DFT results

With r²SCAN, we obtain for CdScInO4 (space group R3m, no. 160) (under uniaxial strain of +1.5% in the [0001] direction) an average electron effective mass of 0.27 m_e.

Calculations on CdHgI4 (space group P-4m2) with vdW-DF yield an average electron effective mass of 0.29 m_e.

With r²SCAN, we obtain for AlGa3P4 (space group P-43m, no. 215) (biaxially strained by +2.4% in the (001) plane, cell otherwise fixed) an average electron effective mass of 0.32 m_e.

Calculations on Ga2TeSe (space group Cm, no. 8) with optB88-vdW yield an average electron effective mass of 0.08 m_e.